Computed values

crystal, space group, functional, atomic volume [Å³/atom]
CeFe2P2, "I4/mmm, No. 139", MACE-MPA-0 (machine-learned potential), 15
CaZnAs, "C2/m, No. 12", PET-MAD-S 1.6+D3(BJ) (machine-learned potential), 22
HfIr4Al3, "P4/mmm, No. 123", PET-OMat-S (machine-learned potential), 15
CaCdO2, "R-3m, No. 166", PBEsol, 13